Simulation summary

Sr2FeO4 (space group C2/m) was studied in r²SCAN+U, where its theoretical density equals 4.40 g/cm^3 and its energy above the convex hull of competing phases equals 205 meV atom⁻¹. Within r²SCAN+U, rhombohedral VRuAg2O6 (space group R-3, No. 148) is found to have a theoretical density of 6.26 g/cm^3 and an energy above the convex hull of competing phases of 19 meV atom⁻¹. orthorhombic AlZnPSe (space group Pmc2_1, No. 26) was studied in r²SCAN, where its theoretical density equals 3.83 g/cm^3, its energy above the convex hull of competing phases equals 46 meV atom⁻¹ and its cohesive energy per atom equals 3.50 eV per atom. Within r²SCAN+U, monoclinic MnBiTeO6 (space group C2/c, No. 15) is found to have a theoretical density of 6.90 g/cm^3. orthorhombic AlFe4Sc3Ge (space group I2_12_12_1, No. 24) was studied in r²SCAN, where its theoretical density equals 5.46 g/cm^3 and its electronic DOS g(E_F) equals 0.636 per eV per atom. Within r²SCAN, cubic InCu4Y (space group F-43m, No. 216) is found to have a theoretical density of 8.22 g/cm^3, an energy above the convex hull of competing phases of -28 meV atom⁻¹, a cohesive energy per atom of 3.99 eV per atom and an electronic DOS g(E_F) of 0.04 per eV per atom. hexagonal NiY2As2 (space group P6_3/mmc, No. 194) was studied in r²SCAN, where its theoretical density equals 6.22 g/cm^3, its energy above the convex hull of competing phases equals 36 meV atom⁻¹, its cohesive energy per atom equals 5.14 eV per atom and its electronic DOS g(E_F) equals 0.24 per eV per atom. Within r²SCAN+rVV10, tetragonal HgO (mercury(II) oxide) (space group I4/mmm, No. 139) is found to have a theoretical density of 12.73 g/cm^3, an energy above the convex hull of competing phases of 133 meV atom⁻¹, a cohesive energy per atom of 2.11 eV per atom and an electronic DOS g(E_F) of 0.23 per eV per atom. Experiment gives HgO (Pnma) a cohesive energy of 401.32 kJ/mol (enthalpy of atomisation at 298 K). Experiment gives HgO (montroydite, orthorhombic, Pnma) a density of 11.14 g/cm³. Within r²SCAN, hexagonal Al3ErC3 (space group P6_3/mmc, No. 194) is found to have a theoretical density of 5.48 g/cm^3 and an energy above the convex hull of competing phases of -115 meV atom⁻¹. ScTi3O6 (space group R3) was studied in r²SCAN, where its theoretical density equals 4.38 g/cm^3, its cohesive energy per atom equals 6.80 eV per atom and its electronic DOS g(E_F) equals 0.23 per eV per atom. Within r²SCAN, hexagonal Co3YB2 (space group P6/mmm, No. 191) is found to have a theoretical density of 7.42 g/cm^3, an energy above the convex hull of competing phases of 34 meV atom⁻¹, a cohesive energy per atom of 5.52 eV per atom and an electronic DOS g(E_F) of 0.32 per eV per atom. Within r²SCAN, CsCu3NiF12 (space group R-3m) is found to have a theoretical density of 3.96 g/cm^3, an energy above the convex hull of competing phases of -4 meV atom⁻¹, a cohesive energy per atom of 3.62 eV per atom and an electronic DOS g(E_F) of 0.24 per eV per atom. Within r²SCAN, orthorhombic Zn2PtY (space group Pmma, No. 51) is found to have a theoretical density of 9.71 g/cm^3, an energy above the convex hull of competing phases of 111 meV atom⁻¹, a cohesive energy per atom of 3.89 eV per atom and an electronic DOS g(E_F) of 0.46 per eV per atom. Within r²SCAN, Ba2LuBiO6 (space group Fm-3m) is found to have a theoretical density of 8.07 g/cm^3, an energy above the convex hull of competing phases of -95 meV atom⁻¹ and a cohesive energy per atom of 5.45 eV per atom. Within r²SCAN, orthorhombic MnCuLiS2 (space group Fdd2, No. 43) is found to have a theoretical density of 3.56 g/cm^3 and a cohesive energy per atom of 3.86 eV per atom. Within PBE, monoclinic BeH5B (space group Cc, No. 9) is found to have a theoretical density of 0.67 g/cm^3 and a cohesive energy per atom of 3.12 eV per atom. Within LDA, Sb3O7(OH) (space group P1) is found to have a theoretical density of 6.29 g/cm^3. orthorhombic InNaRb2Sb2 (space group Ibam, No. 72) was studied in PBE, where its theoretical density equals 4.03 g/cm^3 and its cohesive energy per atom equals 2.19 eV per atom. rhombohedral SnBi2Te4 (space group R-3m, No. 166) was studied in r²SCAN+rVV10, where its theoretical density equals 7.29 g/cm^3, its energy above the convex hull of competing phases equals 0 meV atom⁻¹ and its cohesive energy per atom equals 2.93 eV per atom. When it is measured, the density is 7.49 g/cm³ (trigonal, calculated from lattice parameters). tetragonal LuTaO4 (lutetium tantalate) (space group I4_1/amd, No. 141) was studied in r²SCAN, where its theoretical density equals 8.26 g/cm^3 and its cohesive energy per atom equals 7.31 eV per atom. Experimentally, LuTaO4 (phase not stated) has a density of 9.75 g/cm³. Within r²SCAN+D4, monoclinic SeOBr2 (selenium oxybromide) (space group Cm, No. 8) is found to have a theoretical density of 3.23 g/cm^3 and an energy above the convex hull of competing phases of 50 meV atom⁻¹. When SeOBr2 (phase not stated) is measured, the density is 3.38 g/cm³ (298 K). Within r²SCAN, rhombohedral Gd4O2N2Se (space group R-3m, No. 166) is found to have a theoretical density of 8.37 g/cm^3, an energy above the convex hull of competing phases of 74 meV atom⁻¹ and a cohesive energy per atom of 6.33 eV per atom. Within r²SCAN+rVV10, rhombohedral Na2CsBP2 (space group R-3m, No. 166) is found to have a theoretical density of 2.49 g/cm^3, an energy above the convex hull of competing phases of 40 meV atom⁻¹ and a cohesive energy per atom of 3.23 eV per atom. orthorhombic CuCaSr (space group Pnma, No. 62) was studied in r²SCAN, where its theoretical density equals 3.08 g/cm^3, its cohesive energy per atom equals 2.65 eV per atom and its electronic DOS g(E_F) equals 0.72 per eV per atom.